{"compound": "L12 YTl3 (111)", "system": "8.1 Å thin film", "method": "sX-LDA", "electron work function [eV]": 3.98}
{"compound": "ScFe2GeC", "space_group": "Cmcm, No. 63", "method": "r²SCAN", "calculated band gap [eV]": 0.00}
{"compound": "Pb2HgS2I2 (010)", "space_group": "C2/m, No. 12", "system": "11.1 Å thin film", "method": "HISS", "calculated band gap [eV]": 3.34}
{"compound": "LaRhAsF (101)", "space_group": "P4/nmm, No. 129", "system": "7.3 Å thin film", "method": "GGA-PBEsol", "specific surface energy [J/m²]": 1.22}